Calculated properties

crystal, symmetry, case, functional, remark, result
Ac3Cs2KTe6, "C2/m, monoclinic", -, WC, doubtful: it includes the strain energy of another functional's geometry, energy of mixing from CsAcTe2 and KAcTe2 in the R-3m structure 8.225 meV/atom
AgCu2Pt, "I-4m2, tetragonal", -, r²SCAN, -, "density of states within about 0.2 eV of the Fermi level 0.318 states/eV per atom; Drude plasma energy (mean over directions) 6.715 eV; Drude plasma energy (in the basal plane) 6.753 eV; Drude plasma energy (along c) 6.639 eV; resistivity times mean free path, ρλ (mean over directions) 9.659 10⁻¹⁶ Ω m²; resistivity times mean free path, ρλ (in the basal plane) 9.631 10⁻¹⁶ Ω m²"
AgAl2CuTe4, "I-42m, tetragonal", -, PBEsol, -, volume 28.3 Å³/atom
In3GaP4, Amm2, -, r²SCAN, doubtful, mean electronic relative permittivity 9.050; long-wavelength refractive index (mean over directions) 3.008
CoFeSiTa, "F-43m, cubic", -, r2SCAN+rVV10, -, energy of formation -0.39 eV/atom
PtZr2S3Se3, P3m1, -, r2SCAN+rVV10, -, lowest optical phonon at the zone centre (negative if imaginary) 23.12 cm⁻¹
La2NbO8V, "I-4m2, tetragonal", -, HSEsol, -, calculated band gap 4.92 eV
Mg2O6ScTa, "R3, rhombohedral", "(0001) biaxial strain, ε = +0.75%", HSE06+BSE, -, binding energy of the lowest direct exciton 1.083 eV; energy of the lowest bright exciton 5.139 eV; refractive index at 589 nm with excitons 2.123
LiLuNiSn, "F-43m, cubic", "(001) biaxial strain, ε = +1%", HSE06, -, calculated band gap 0.47 eV
RuTi2Zn, "P4/mmm, tetragonal", -2% axial strain in the [001] direction, PET-OMAD-S (machine-learned potential), -, lowest optical phonon at the zone centre (negative if imaginary) 149.2 cm⁻¹
MoAs (molybdenum monoarsenide), "P4/nmm, tetragonal", using the MoSi cell parameters, r²SCAN, -, phonon-limited resistivity at 300 K 11.3 μΩ cm
ordered Ta5Si0.5Ge0.5, "C2/m, monoclinic", -, r²SCAN, doubtful, energy of mixing from Ta5Ge and Ta5Si in the Cmmm structure 0.896 meV/atom